Task: estimate the rev-vdW-DF2 result for MoCl5/MoSi2(10-11) (hexagonal phase, Si termination) (remark: the surface itself rearranges).
Answer: minimum adsorbate–surface Mo–Si distance 2.53 Å, shortest bond between an Mo atom of the adsorbate and an Mo atom of the surface 3.23 Å, minimum adsorbate–surface Cl–Si distance 2.19 Å, minimum adsorbate–surface Cl–Mo distance 2.50 Å and longest molybdenum-chlorine bond length in the adsorbate 2.58 Å